{"formula": "HfZrSi2O8", "sg": "I-4m2, tetragonal", "xc": "DFT (r2SCAN)", "density-of-states mass of conduction electrons [m_0]": 6.5, "Nc at room temperature [per cm³]": 4.2e+20, "energy separation to the next conduction band [eV]": 0.50, "hole eff. mass [m_0]": 2.4, "valence-band density-of-states effective mass [m_0]": 3.5, "valence-band effective DOS at room temperature [per cm³]": 1.6e+20}
{"formula": "CsLuBeSe3", "sg": "Cmcm", "xc": "r²SCAN+rVV10", "density-of-states mass of conduction electrons [m_0]": 0.70, "Nc at room temperature [per cm³]": 1.5e+19, "energy separation to the next conduction band [eV]": 0.36, "hole eff. mass [m_0]": 0.61, "valence-band density-of-states effective mass [m_0]": 1.2, "valence-band effective DOS at room temperature [per cm³]": 3.3e+19}
{"formula": "Sr3LuIrO6", "sg": "R-3c, rhombohedral", "xc": "DFT (r2SCAN)", "density-of-states mass of conduction electrons [m_0]": 0.71, "Nc at room temperature [per cm³]": 1.5e+19, "energy separation to the next conduction band [eV]": 0.06, "hole eff. mass [m_0]": 2.1, "valence-band density-of-states effective mass [m_0]": 2.6, "valence-band effective DOS at room temperature [per cm³]": 1e+20}
{"formula": "BaAs2O6", "sg": "P-31m", "xc": "DFT (r2SCAN)", "density-of-states mass of conduction electrons [m_0]": 0.49, "Nc at room temperature [per cm³]": 8.5e+18, "energy separation to the next conduction band [eV]": 1.58, "hole eff. mass [m_0]": 4.4, "valence-band density-of-states effective mass [m_0]": 13, "valence-band effective DOS at room temperature [per cm³]": 1.2e+21}
{"formula": "FrNiTiOF5", "sg": "Imma", "xc": "r²SCAN+U", "density-of-states mass of conduction electrons [m_0]": 6.8, "Nc at room temperature [per cm³]": 4.5e+20, "energy difference from the first conduction band to the next with the same spin [eV]": 0.00, "hole eff. mass [m_0]": 5.1, "valence-band density-of-states effective mass [m_0]": 7.0, "valence-band effective DOS at room temperature [per cm³]": 4.6e+20}
{"formula": "Na2TlAg3Br6", "sg": "C2/m, monoclinic", "xc": "r²SCAN+rVV10", "density-of-states mass of conduction electrons [m_0]": 1.0, "Nc at room temperature [per cm³]": 2.6e+19, "energy separation to the next conduction band [eV]": 0.64, "hole eff. mass [m_0]": 0.57, "valence-band density-of-states effective mass [m_0]": 1.3, "valence-band effective DOS at room temperature [per cm³]": 3.9e+19}
{"formula": "NaGdCu2F8", "sg": "I422", "xc": "DFT (r2SCAN)", "density-of-states mass of conduction electrons [m_0]": 3.7, "Nc at room temperature [per cm³]": 1.8e+20, "energy difference from the first conduction band to the next with the same spin [eV]": 0.17, "separation between Ec↑ and Ec↓ [eV]": 2.73, "hole eff. mass [m_0]": 24, "valence-band density-of-states effective mass [m_0]": 9.4}
{"formula": "K2AcBiS4", "sg": "P2/m", "xc": "r²SCAN+rVV10", "density-of-states mass of conduction electrons [m_0]": 0.98, "Nc at room temperature [per cm³]": 2.4e+19, "energy separation to the next conduction band [eV]": 0.95, "hole eff. mass [m_0]": 1.5, "valence-band density-of-states effective mass [m_0]": 3.7, "valence-band effective DOS at room temperature [per cm³]": 1.8e+20}
{"formula": "La2AgInTe5", "sg": "Cmc21", "xc": "r²SCAN+rVV10", "density-of-states mass of conduction electrons [m_0]": 0.95, "Nc at room temperature [per cm³]": 2.3e+19, "energy separation to the next conduction band [eV]": 0.16, "hole eff. mass [m_0]": 0.65, "valence-band density-of-states effective mass [m_0]": 1.1, "valence-band effective DOS at room temperature [per cm³]": 3e+19}
{"formula": "Cs2Hg2GeBr4", "sg": "I4/mmm, tetragonal", "xc": "r²SCAN+rVV10", "density-of-states mass of conduction electrons [m_0]": 0.61, "Nc at room temperature [per cm³]": 1.2e+19, "energy separation to the next conduction band [eV]": 2.69, "hole eff. mass [m_0]": 0.24, "valence-band density-of-states effective mass [m_0]": 0.45, "valence-band effective DOS at room temperature [per cm³]": 7.6e+18}
{"formula": "elpasolite Cs2LiYCl6", "xc": "r²SCAN+rVV10", "density-of-states mass of conduction electrons [m_0]": 3.7, "Nc at room temperature [per cm³]": 1.8e+20, "energy separation to the next conduction band [eV]": 0.00, "hole eff. mass [m_0]": 2.1, "valence-band density-of-states effective mass [m_0]": 8.1, "valence-band effective DOS at room temperature [per cm³]": 5.7e+20}
{"formula": "CoAsP", "sg": "P21/c, monoclinic", "xc": "DFT (r2SCAN)", "density-of-states mass of conduction electrons [m_0]": 2.5, "Nc at room temperature [per cm³]": 1e+20, "energy separation to the next conduction band [eV]": 0.00, "hole eff. mass [m_0]": 0.61, "valence-band density-of-states effective mass [m_0]": 1.1, "valence-band effective DOS at room temperature [per cm³]": 2.8e+19}
{"formula": "fergusonite YTaO4", "sg": "C2/c, monoclinic", "xc": "DFT (r2SCAN)", "density-of-states mass of conduction electrons [m_0]": 3.2, "Nc at room temperature [per cm³]": 1.4e+20, "energy separation to the next conduction band [eV]": 0.04, "hole eff. mass [m_0]": 2.3, "valence-band density-of-states effective mass [m_0]": 2.8, "valence-band effective DOS at room temperature [per cm³]": 1.2e+20}
{"formula": "Cs2BaCu2Cl6", "sg": "C2/m", "xc": "r²SCAN+rVV10", "density-of-states mass of conduction electrons [m_0]": 0.47, "Nc at room temperature [per cm³]": 8.1e+18, "energy separation to the next conduction band [eV]": 0.56, "hole eff. mass [m_0]": 8.4, "valence-band density-of-states effective mass [m_0]": 8.8, "valence-band effective DOS at room temperature [per cm³]": 6.6e+20}
{"formula": "Tl2MoF6", "sg": "P-3m1, trigonal", "xc": "r²SCAN+U", "density-of-states mass of conduction electrons [m_0]": 4.8, "Nc at room temperature [per cm³]": 2.6e+20, "energy difference from the first conduction band to the next with the same spin [eV]": 2.09, "separation between Ec↑ and Ec↓ [eV]": 1.06, "hole eff. mass [m_0]": 10, "valence-band density-of-states effective mass [m_0]": 15}
{"formula": "BaMnWO6", "sg": "P312, trigonal", "xc": "r²SCAN+U", "density-of-states mass of conduction electrons [m_0]": 3.6, "Nc at room temperature [per cm³]": 1.7e+20, "energy difference from the first conduction band to the next with the same spin [eV]": 0.35, "separation between Ec↑ and Ec↓ [eV]": 0.84, "hole eff. mass [m_0]": 3.0, "valence-band density-of-states effective mass [m_0]": 2.8}
{"formula": "Cs2B12I12", "sg": "R-3, rhombohedral", "xc": "r²SCAN+rVV10", "density-of-states mass of conduction electrons [m_0]": 1.0, "Nc at room temperature [per cm³]": 2.7e+19, "energy separation to the next conduction band [eV]": 0.46, "hole eff. mass [m_0]": 5.3, "valence-band density-of-states effective mass [m_0]": 7.6, "valence-band effective DOS at room temperature [per cm³]": 5.3e+20}
{"formula": "Rb2PtTeS", "sg": "Imm2, orthorhombic", "xc": "r²SCAN+rVV10", "density-of-states mass of conduction electrons [m_0]": 2.3, "Nc at room temperature [per cm³]": 8.8e+19, "energy separation to the next conduction band [eV]": 1.92, "hole eff. mass [m_0]": 1.1, "valence-band density-of-states effective mass [m_0]": 3.5, "valence-band effective DOS at room temperature [per cm³]": 1.7e+20}
{"formula": "Mg2PdO4", "sg": "Imma, orthorhombic", "xc": "DFT (r2SCAN)", "density-of-states mass of conduction electrons [m_0]": 2.1, "Nc at room temperature [per cm³]": 7.6e+19, "energy separation to the next conduction band [eV]": 0.00, "hole eff. mass [m_0]": 1.9, "valence-band density-of-states effective mass [m_0]": 2.4, "valence-band effective DOS at room temperature [per cm³]": 9.6e+19}
{"formula": "NaLi2IrCl6", "sg": "R3, rhombohedral", "xc": "DFT (r2SCAN)", "density-of-states mass of conduction electrons [m_0]": 12, "Nc at room temperature [per cm³]": 1e+21, "energy separation to the next conduction band [eV]": 0.03, "hole eff. mass [m_0]": 3.2, "valence-band density-of-states effective mass [m_0]": 11, "valence-band effective DOS at room temperature [per cm³]": 9.3e+20}
{"formula": "YAsP4", "sg": "P21/m, monoclinic", "xc": "DFT (r2SCAN)", "density-of-states mass of conduction electrons [m_0]": 0.67, "Nc at room temperature [per cm³]": 1.4e+19, "energy separation to the next conduction band [eV]": 0.80, "hole eff. mass [m_0]": 0.95, "valence-band density-of-states effective mass [m_0]": 0.93, "valence-band effective DOS at room temperature [per cm³]": 2.2e+19}
{"formula": "In2O3", "sg": "Pbca", "xc": "DFT (r2SCAN)", "density-of-states mass of conduction electrons [m_0]": 0.19, "Nc at room temperature [per cm³]": 2e+18, "energy separation to the next conduction band [eV]": 1.31, "hole eff. mass [m_0]": 6.6, "valence-band density-of-states effective mass [m_0]": 21, "valence-band effective DOS at room temperature [per cm³]": 2.5e+21}
{"formula": "Sr2YAlS5", "sg": "Cmc21, orthorhombic", "xc": "DFT (r2SCAN)", "density-of-states mass of conduction electrons [m_0]": 0.61, "Nc at room temperature [per cm³]": 1.2e+19, "energy separation to the next conduction band [eV]": 0.45, "hole eff. mass [m_0]": 1.1, "valence-band density-of-states effective mass [m_0]": 1.4, "valence-band effective DOS at room temperature [per cm³]": 4.2e+19}
{"formula": "AgPbFeF6", "sg": "P42nm, tetragonal", "xc": "r²SCAN+U", "density-of-states mass of conduction electrons [m_0]": 30, "Nc at room temperature [per cm³]": 4e+21, "energy difference from the first conduction band to the next with the same spin [eV]": 0.00, "hole eff. mass [m_0]": 8.5, "valence-band density-of-states effective mass [m_0]": 16, "valence-band effective DOS at room temperature [per cm³]": 1.6e+21}